Calculated properties

Q: What does HSE06 + spin-orbit coupling give for positive charge carriers (holes) in Mg4B6O13 in #217 (remark: The holes are so heavy that they may hop rather than move in bands, which the calculation assumes)?
A: The highest power factor over relaxation time (300 K) is 24 ×10¹⁰ W/(m K² s), the highest power factor over relaxation time (600 K) is 25 ×10¹⁰ W/(m K² s) and the highest power factor over relaxation time (900 K) is 25 ×10¹⁰ W/(m K² s).

Q: What does r²SCAN + spin-orbit coupling give for positive charge carriers (holes) in rubidium hexafluorobromate(V) in #166 (remark: The holes are so heavy that they may hop rather than move in bands, which the calculation assumes)?
A: The Seebeck coefficient at 900 K (doping 1e+18 per cm³) is 838 μV/K, the Seebeck coefficient at 900 K (doping 1e+19 per cm³) is 639 μV/K, the Seebeck coefficient at 900 K (doping 1e+20 per cm³) is 441 μV/K and the Seebeck coefficient at 900 K (doping 1e+21 per cm³) is 240 μV/K.

Q: What does DFT-r2SCAN give for IrMgBiO6 in #163 (temperature: 300 K)?
A: The lattice thermal conductivity is 5.1 W/(m K), the isotopically pure lattice thermal conductivity is 5.1 W/(m K), the lattice thermal conductivity in 100 nm grains is 3.6 W/(m K), the lattice thermal diffusivity is 1.9 mm²/s, the isochoric heat capacity is 2.66 MJ/(m³ K) and the heat capacity weighted anharmonic linewidth percent of frequency is 1.9.

Q: What does r²SCAN and r²SCAN+rVV10 give for antimony telluroiodide in #12?
A: The highest polar longitudinal frequency is 179 cm-1.

Q: What does DFT-r2SCAN give for CrAlZnS4 in #74?
A: The rms displacement at 298 K (Zn, a) is 0.089 Å, the rms displacement at 298 K (Zn, b) is 0.087 Å, the rms displacement at 298 K (Zn, c) is 0.088 Å, the rms displacement at 298 K (Al, a) is 0.080 Å, the rms displacement at 298 K (Al, b) is 0.087 Å and the rms displacement at 298 K (Al, c) is 0.083 Å.

Task: estimate the r²SCAN+rVV10 and r²SCAN result for La2BaS4 in #122.
Answer: strongest Raman line 178 cm-1, strongest Raman line percent of area 39, strongest Raman line efficiency 410 ×10⁻⁹ per cm per sr, total Raman efficiency 1100 ×10⁻⁹ per cm per sr and mean electronic permittivity 6.58

Q: What does r²SCAN+U and HSE06 give for Li2CoSiO4 in Pna21?
A: The largest shear thickness coupling k2 is 9.1 %, the largest clamped film e31f is 0.72 C/m² and the largest harvesting figure is 8.1 GPa.

Experimentally, MnF2 (P42/mnm) has a thermal conductivity of 7.7 W/(m K) (single crystal, along a, 300 K).
Task: estimate the r²SCAN+U result for manganese difluoride in #205 (temperature: 300 K).
Answer: lattice thermal conductivity 3.5 W/(m K), isotopically pure lattice thermal conductivity 3.5 W/(m K), lattice thermal conductivity in 100 nm grains 3.1 W/(m K), lattice thermal diffusivity 1.2 mm²/s, isochoric heat capacity 3.04 MJ/(m³ K) and heat capacity weighted anharmonic linewidth percent of frequency 4.8